rhombohedral Co₂Cu₂Pt (space group #166) by EAM (force field) → bulk elastic modulus 152 GPa